## hydroxylated monoclinic ZrO₂(1̄11) surface (4.5 bridging OH/nm²), N atom (in C4H12HfN2; bonded to 2 C and Hf; accepting an H bond from O) of the adsorbed product of the step O-H* + O-Hf(NMe2)3* → (O)2Hf(NMe2)2* + HNMe2 (earlier: Hf(NMe2)4 binds at O-H and loses NMe2 as HNMe2), adsorbed at an areal density of 0.75/nm²
PBEsol ΔSCF on r2SCAN+rVV10 geometries results
remark: its lab check passed, but had no case like this; the product may have lower forms
N 1s binding energy (referenced to the vacuum level of the adsorbate-free surface, calibrated to one measured line): 402.56 eV